crystal & theory & remark & n(1550 nm) \\
\hline
a-As23Se39S38 (at.%) & r2SCAN with HSE06's shift & a learned potential made the glass & 2.506 \\
a-Ga6Ge32Sb31S31 (at.%) & r2SCAN with HSE06's shift & a learned potential made the glass & 4.336 \\
amorphous Sb40S50Te10 & r2SCAN with HSE06's shift & a learned potential made the glass & 3.075 \\
a-Ge15Te44Se5S36 (at.%) & r2SCAN with HSE06's shift & a learned potential made the glass & 3.300 \\
a-Ag10Ge12Sb18Se60 (at.%) & r2SCAN with HSE06's shift & a learned potential made the glass & 3.016 \\
a-Sb40Te8Se52 (at.%) & r2SCAN with HSE06's shift & a learned potential made the glass & 3.452 \\
a-Ga10Ge18Sb15Te57 (at.%) & r2SCAN with HSE06's shift & a learned potential made the glass & 4.393 \\
a-Ag15Ge19S66 (at.%) & r2SCAN with HSE06's shift & a learned potential made the glass & 2.365 \\
a-Ge34Te26S40 (at.%) & r2SCAN with HSE06's shift & a learned potential made the glass & 2.843 \\
a-Ge31Se69 (at.%) & r2SCAN with HSE06's shift & a learned potential made the glass & 2.465 \\
amorphous Ge20Sb5S46Te29 & r2SCAN with HSE06's shift & a learned potential made the glass & 2.829 \\
a-Ag18As20Se62 (at.%) & r2SCAN with HSE06's shift & a learned potential made the glass & 3.637 \\